LaTiGe2 (space group Cmcm), (001) face, thickness t = 4.1 Å
functional: r2SCAN meta-GGA
density of states within about 0.2 eV of the Fermi level: 1.094 states/eV per atom

LiAl3, (111) surface slab, ~12 Å thick, outermost Al replaced by In
functional: revPBE
density of states within about 0.2 eV of the Fermi level: 0.393 states/eV per atom

Mo6C5 (space group C2/m), (110) face, thickness t = 4.4 Å
functional: DFT (PBEsol)
density of states within about 0.2 eV of the Fermi level: 0.812 states/eV per atom

PdNiGeSi (space group Pmn21), (100) surface, 5.2 Å film
functional: r2SCAN meta-GGA
density of states within about 0.2 eV of the Fermi level: 0.404 states/eV per atom

HfC, (110) film, about 14 Å thick, with Ta for the outermost Hf
functional: DFT-LDA
density of states within about 0.2 eV of the Fermi level: 0.320 states/eV per atom

TiPtSi2 (space group Pmn21), (100) surface, 4.0 Å film
functional: DFT (PBEsol)
density of states within about 0.2 eV of the Fermi level: 0.613 states/eV per atom

Cu3Sn (space group P63/mmc), (0001) face, thickness t = 8.5 Å
functional: LDA (VWN)
density of states within about 0.2 eV of the Fermi level: 0.279 states/eV per atom

TiMoSi2 (space group Pmn21)
functional: DFT (PBEsol)
density of states within about 0.2 eV of the Fermi level: 0.495 states/eV per atom

AgCu2Sn (space group P21/m), (010) surface, 8.7 Å film
functional: PBE+D3(BJ)
density of states within about 0.2 eV of the Fermi level: 0.301 states/eV per atom

Heusler TiAlRu2, (110) face, thickness t = 8.5 Å
functional: DFT (PBE)
density of states within about 0.2 eV of the Fermi level: 0.690 states/eV per atom

RuFe2Ni (space group P4/mmm), (110) face, thickness t = 4.2 Å
functional: r2SCAN meta-GGA
remark: doubtful: the cells may differ in a second way, such as a distortion that only some of them made, so their differences needn't come from the stated change
density of states within about 0.2 eV of the Fermi level: 0.807 states/eV per atom
spin polarisation near the Fermi level: 3.29 %
largest spin moment on one atom: 3.168 μB

WGeSi, (010) surface slab, t_film ≈ 8 Å, surface ∥ parent {001}_tet, Pt replacing the outermost Ge
functional: r2SCAN+rVV10
density of states within about 0.2 eV of the Fermi level: 0.663 states/eV per atom

ordered RuGa0.5Al0.5 (space group P4/mmm), (110) face, thickness t = 8.4 Å
functional: DFT (PBE)
density of states within about 0.2 eV of the Fermi level: 0.968 states/eV per atom

MnZn (space group Pm-3m), (110) surface, 4.2 Å film
functional: DFT (PBEsol)
density of states within about 0.2 eV of the Fermi level: 1.400 states/eV per atom
spin polarisation near the Fermi level: -65.15 %
largest spin moment on one atom: 3.157 μB

B2 TaMo
functional: DFT (PBE)
density of states within about 0.2 eV of the Fermi level: 0.585 states/eV per atom
mean Fermi velocity: 8.087 10⁵ m/s

Ni2Ge3 (space group P-3m1), (10-10) face, thickness t = 10.5 Å
functional: DFT (PBE)
density of states within about 0.2 eV of the Fermi level: 0.523 states/eV per atom